First-principles data

rhombohedral Ca4Pt3Ag (space group R-3m), (10-10) slab, 4.3 Å thick film by DFT-r2SCAN -> DOS near EF (about ±0.2 eV) 0.408 states/eV per atom
cubic RhPt3 (space group Pm-3m), (111) slab, 6.7 Å thick film by r2SCAN+SOC -> DOS near EF (about ±0.2 eV) 1.792 states/eV per atom